Simulation summary

Compound  System  Theory  Remark  ZPE correction to the transition state energy, referenced to the separated reactants [eV]
hydroxylated hexagonal La2O3(0001) at a coverage of 10.0 OH per nm²  reaction O-H* + TiCl4 → O-TiCl3* + HCl (first ligand exchange), 1.20 nm² cell  r²SCAN+rVV10  the saddle covers only part of the step  0.04